a-InGaZnO$_4$ model prepared by cooling at 3 K/ps, O atom (bonded to 2 In and 2 Zn; 3.80 Å from the defect) at interstitial H (charge -1; as a hydroxyl; nearest metals Ga at 2.4 Å, Ga at 2.5 Å, Zn at 2.5 Å, Ga at 2.8 Å and In at 2.8 Å) by DFT-r2SCAN (remark: not checked against measurements; a learned potential made the glass; the structure isn't a minimum in HSE06; metals trap two of the electrons, and in HSE06 such forms are almost never as stable as charge +1; includes a lasting rearrangement of the glass; without the cell's charged background, about 0.2 eV higher per unit of positive charge; with the core hole its sign may differ) => O 1s binding energy shift in the initial-state approximation, relative to the O mean in the pristine film -0.05 eV, initial-state contribution to the O 1s binding energy shift, referenced to the same atom with no defect present 0.04 eV
amorphous In-Ga-Zn-O (In:Ga:Zn = 1:3:6), O atom (bonded to 1 In and 3 Zn; 3.42 Å from the defect) at an O vacancy (charge 0; the missing O was bonded to 1 In, 1 Ga and 2 Zn; nearest metals Ga at 1.7 Å, Zn at 1.7 Å, Zn at 1.9 Å, In at 2.8 Å and Ga at 3.5 Å) by DFT-r2SCAN (remark: not checked against measurements; a learned potential made the glass; with the core hole its sign may differ) => O 1s binding energy shift in the initial-state approximation, relative to the O mean in the pristine film 0.57 eV, initial-state contribution to the O 1s binding energy shift, referenced to the same atom with no defect present 0.11 eV
amorphous In-Ga-Zn-O (In:Ga:Zn = 3:1:1), O atom (bonded to 2 In, 1 Ga and 1 Zn; 2.62 Å from the defect) at interstitial H (charge -1; as H on metal; nearest metals Zn at 1.7 Å, In at 1.9 Å, Zn at 2.3 Å, In at 2.7 Å and In at 3.3 Å) by DFT-r2SCAN (remark: not checked against measurements; a learned potential made the glass; usually not the lowest form at this charge; includes a lasting rearrangement of the glass; without the cell's charged background, about 0.2 eV higher per unit of positive charge; with the core hole its sign may differ) => O 1s binding energy shift in the initial-state approximation, relative to the O mean in the pristine film 0.70 eV, initial-state contribution to the O 1s binding energy shift, referenced to the same atom with no defect present -0.11 eV
amorphous In-Zn-O with In:Zn = 2:1, O atom (bonded to 4 In; 2.54 Å from the defect) at an O vacancy (charge +2; the missing O was bonded to 3 In and 1 Zn; nearest metals In at 2.1 Å, In at 2.2 Å, Zn at 2.3 Å, In at 2.7 Å and Zn at 3.2 Å) by DFT-r2SCAN (remark: not checked against measurements; a learned potential made the glass; includes a lasting rearrangement of the glass; without the cell's charged background, about 0.2 eV higher per unit of positive charge; with the core hole its sign may differ) => O 1s binding energy shift in the initial-state approximation, relative to the O mean in the pristine film 0.30 eV, initial-state contribution to the O 1s binding energy shift, referenced to the same atom with no defect present 0.32 eV
amorphous In-Ga-O with In:Ga = 1:1, interstitial H (charge +1) by DFT-r2SCAN (remark: not checked against measurements; a learned potential made the glass; without the cell's charged background, about 0.2 eV higher per unit of positive charge; with the core hole its sign may differ; some sites include a lasting rearrangement of the glass) => ΔBE(O 1s) (initial state, with defect minus without for the same atoms, mean over non-OH O at r ≤ 4 Å from the defect, 16-site average) 0.12 eV, initial-state O 1s BE shift (avg. over non-OH O within 4 Å of the defect vs. same atoms without it, min. of 16 sites) -0.04 eV, initial-state O 1s core-level shift (CLS) in binding energy, averaged over non-OH O within a 4 Å radius of the defect versus the same atoms in the pristine host, highest among 16 defect sites 0.27 eV
amorphous Ga-Zn oxide (Ga:Zn = 1:2), O atom (bonded to 1 Ga and 2 Zn; 1.97 Å from the defect) at interstitial H (charge +1; as a hydroxyl; nearest metals Zn at 2.3 Å, Zn at 2.4 Å, Ga at 2.5 Å, Zn at 2.5 Å and Zn at 2.6 Å) by DFT-r2SCAN (remark: not checked against measurements; a learned potential made the glass; without the cell's charged background, about 0.2 eV higher per unit of positive charge; with the core hole its sign may differ) => O 1s binding energy shift in the initial-state approximation, relative to the O mean in the pristine film -0.17 eV, initial-state contribution to the O 1s binding energy shift, referenced to the same atom with no defect present 0.17 eV
amorphous In-Ga-Zn oxide (In:Ga:Zn = 2:3:1), O atom (bonded to 3 Ga; 2.18 Å from the defect) at interstitial H (charge -1; as a hydroxyl; nearest metals Ga at 2.3 Å, Ga at 2.4 Å, Ga at 2.5 Å, In at 2.5 Å and In at 2.8 Å) by DFT-r2SCAN (remark: not checked against measurements; a learned potential made the glass; it may ionize in a larger cell; metals trap two of the electrons, and in HSE06 such forms are almost never as stable as charge +1; without the cell's charged background, about 0.2 eV higher per unit of positive charge; with the core hole its sign may differ) => O 1s binding energy shift in the initial-state approximation, relative to the O mean in the pristine film -0.68 eV, initial-state contribution to the O 1s binding energy shift, referenced to the same atom with no defect present 0.16 eV
amorphous In-Ga-Zn-O (In:Ga:Zn = 2:1:1), O atom (bonded to 3 In and 1 Ga; 3.04 Å from the defect) at an O vacancy holding one H (charge +1; as H on metal; the missing O was bonded to 1 In, 1 Ga and 2 Zn; nearest metals In at 1.9 Å, Zn at 2.0 Å, Zn at 2.1 Å, Ga at 2.2 Å and Ga at 3.6 Å) by DFT-r2SCAN (remark: not checked against measurements; a learned potential made the glass; without the cell's charged background, about 0.2 eV higher per unit of positive charge; with the core hole its sign may differ) => O 1s binding energy shift in the initial-state approximation, relative to the O mean in the pristine film 0.10 eV, initial-state contribution to the O 1s binding energy shift, referenced to the same atom with no defect present -0.12 eV